First-principles data

HSE06 on r2SCAN geometries predicts that an O atom (bonded to 3 In and 1 Ga; to 2 In and 1 Ga without the defect; 2.51 Å from the defect) at interstitial H (charge -1; as H on metal; nearest metals In at 1.8 Å, In at 2.3 Å, Ga at 2.5 Å, In at 3.2 Å and Ga at 3.5 Å) in amorphous InGaO_x (In/Ga = 2/1) (remark: such values missed their lab check; a learned potential made the glass; usually not the lowest form at this charge) has a ¹⁷O C_Q of 5.21 MHz. r2SCAN with semicore states gives an O atom (bonded to 2 In and 1 Ga at 1.82 to 2.20 Å) in amorphous InGaZnO_x (In/Ga/Zn molar ratio 3/2/1) (quenched sample no. 5, free of defects) (remark: such values missed their lab check; a learned potential made the glass; the sign means little, as η is near 1) a ¹⁷O C_Q of 4.23 MHz. HSE06 on r2SCAN geometries predicts that an O atom (bonded to 4 Zn; 3.51 Å from the defect) at an O vacancy (charge +2; the missing O was bonded to 4 Zn; nearest metals Zn at 2.1 Å, Zn at 2.4 Å, Zn at 2.5 Å, Zn at 2.5 Å and Zn at 3.0 Å) in amorphous Ga-Zn oxide (Ga:Zn = 1:5) (remark: such values missed their lab check; a learned potential made the glass) has a ¹⁷O C_Q of -1.28 MHz. HSE06 on r2SCAN geometries gives an O atom (neighbours Ga at 1.83 Å (which has 4 O), Ga at 1.85 Å (3 O), Zn at 1.99 Å (4 O); 3.44 Å from the defect) at an O vacancy holding one H (charge -1; as H on metal; the missing O was bonded to 2 Ga and 1 Zn; nearest metals Ga at 1.4 Å, Ga at 2.0 Å, Zn at 2.0 Å, Ga at 3.3 Å and Ga at 3.5 Å) in amorphous GaZnO_x (Ga/Zn = 1/1) (remark: such values missed their lab check; a learned potential made the glass; metals trap two of the electrons; includes a lasting rearrangement of the glass) a ¹⁷O C_Q of 4.06 MHz and a quadrupolar asymmetry parameter η_Q of 0.15.